Calculated properties

- Al5Zn2Zr [P-1]: GGA-PBEsol density of states within about 0.4 eV of the Fermi level 0.329 states/eV per atom
- Al6CoNi [P-6m2], Pt atom occupying a Ni lattice site, site fraction 1/4: vdW-DF density of states within about 0.4 eV of the Fermi level 0.348 states/eV per atom
- GaRh3Sc2 [P-3m1]: HSE density of states within about 0.4 eV of the Fermi level 0.173 states/eV per atom
- hcp Cd, neutral interstitial H atom, 36-atom supercell: r²SCAN density of states within about 0.4 eV of the Fermi level 0.251 states/eV per atom
- Ba2GaSn6 [Fm-3m], Al substituting for Ga, 1 in 4: r2SCAN+SOC density of states within about 0.4 eV of the Fermi level 0.490 states/eV per atom
- Ti6Pt7Al16 [Fm-3m], Hf substituting for Ti, 1 in 6: HSE density of states within about 0.4 eV of the Fermi level 0.220 states/eV per atom
- Y2Rh5P2 [P4/mmm]: GGA-PBEsol density of states within about 0.4 eV of the Fermi level 0.480 states/eV per atom
- Pd4Yb3 [R-3], Ta atom occupying an Yb lattice site, site fraction 1/12: HSE12 density of states within about 0.4 eV of the Fermi level 0.317 states/eV per atom